Computed values

TiSnSiO6 (space group P1) by TPSS (remark: doubtful: it includes the strain energy of another functional's geometry) → enthalpy of mixing ΔH_mix from the C2 end members TiSi2O6 and TiSn2O6 74.40 meV/atom